Computed values

Crystal & Symmetry & Case & Method & Remark & Result \\
\hline
Sr5V3Ni2O15 (strontium vanadium nickel oxide) & P-3m1 & - & r²SCAN & - & largest spin moment on one atom 1.350 μB \\
Li4TaCo3O8 & R-3m & -3% uniaxial strain along [0001] & GGA-PBEsol & - & largest spin moment on one atom 2.679 μB; uniaxial stress, positive in tension -5.989 GPa \\
RbIn2CoF10 (rubidium indium cobalt fluoride) & Pmma & - & r²SCAN & - & largest spin moment on one atom 3.220 μB \\
CdMnS2 (cadmium manganese sulfide) & Cm & -2.4% [010] uniaxial strain & DFT-LDA & - & largest spin moment on one atom 4.457 μB \\
Ca2FeSbO6 & P21/m & - & optB88-vdW & not the ground state & largest spin moment on one atom 3.717 μB \\
SrCr3O7 (strontium chromium oxide) & Pmmn & - & r²SCAN & - & largest spin moment on one atom 2.300 μB \\
LiZnCoF6 (lithium zinc cobalt fluoride) & P42nm & - & r²SCAN & - & largest spin moment on one atom 3.240 μB \\
TaTiV2O8 (tantalum titanium vanadium oxide) & Cm & (001) in-plane biaxial strain of -1% & PBEsol0 & - & largest spin moment on one atom 1.355 μB \\
ScFeCl6 (scandium iron chloride) & - & two-dimensional crystal, biaxially strained in plane by -1% & rSCAN & - & largest spin moment on one atom 3.950 μB \\
Na4Ti3Mn2O12 & P-3 & - & r²SCAN & - & largest spin moment on one atom 2.700 μB \\
intermetallic Ta3Ni2Zn & Fd-3m & - & GGA-PBE & - & largest spin moment on one atom 0.000 μB \\
Zr3V9Ge10 (zirconium vanadium germanide) & Cm & - & GGA-PBE & - & largest spin moment on one atom 0.700 μB \\